LiBa4B3N6 (Im-3m) by DFT (r2SCAN) → magnetic moment 0.00 μB/atom